DFT results

DFT-r2SCAN run on tetragonal W7Ta (P4/mmm), dilute limit of Si doping (remark: it replaces W; with a chemical potential of 0.0 eV for the replaced atom) finished: heat of solution ΔH_sol from the pure element = 0.47 eV
r2SCAN+rVV10 run on hexagonal Sb2Te, dilute limit of Bi doping (remark: it replaces Sb; with a chemical potential of 0.0 eV for the replaced atom) finished: heat of solution ΔH_sol from the pure element = -0.30 eV
DFT-r2SCAN run on CsCl-type RhHf, dilute limit of Al doping (remark: it replaces Hf; with a chemical potential of -0.45 eV for the replaced atom) finished: heat of solution ΔH_sol from the pure element = -0.84 eV
DFT-r2SCAN run on trigonal V6C5, dilute Ba_V defect (remark: with a chemical potential of -1.21 eV for the replaced atom) finished: heat of solution ΔH_sol from the pure element = 7.49 eV
DFT-r2SCAN run on cubic Mn (I-43m), dilute limit of Cu doping (remark: it replaces Mn) finished: heat of solution ΔH_sol from the pure element = -0.16 eV, change in volume on solute incorporation = -0.5 Å³ per solute atom
DFT-r2SCAN run on L10 PtFe, dilute limit of Zr doping (remark: it replaces Fe; with a chemical potential of -0.43 eV for the replaced atom) finished: heat of solution ΔH_sol from the pure element = -2.05 eV
DFT-r2SCAN run on ε-HfH2 (I4/mmm), dilute As solute (remark: it replaces H; with a chemical potential of -0.61 eV for the replaced atom) finished: heat of solution ΔH_sol from the pure element = 3.03 eV
DFT-r2SCAN run on pyrite-type SiP2 (Pa-3), dilute Ga solute (remark: it replaces Si; with a chemical potential of -0.43 eV for the replaced atom) finished: heat of solution ΔH_sol from the pure element = -0.23 eV
DFT-r2SCAN run on tetragonal Ni2YGe2 (I4/mmm), dilute limit of Ga doping (remark: it replaces Ge; with a chemical potential of -0.95 eV for the replaced atom) finished: heat of solution ΔH_sol from the pure element = -0.65 eV
DFT-r2SCAN run on Laves phase Cu3Mg2Si, dilute B_Si defect (remark: with a chemical potential of -0.85 eV for the replaced atom) finished: heat of solution ΔH_sol from the pure element = 0.79 eV
DFT-r2SCAN run on AlB2-type HfB2 (P6/mmm), dilute Cu solute (remark: it replaces B; with a chemical potential of -1.6 eV for the replaced atom) finished: heat of solution ΔH_sol from the pure element = 0.87 eV
r2SCAN+rVV10 run on CdI2-type TiTe2, dilute limit of Si doping (remark: it replaces Ti; with a chemical potential of -2.49 eV for the replaced atom) finished: heat of solution ΔH_sol from the pure element = 0.45 eV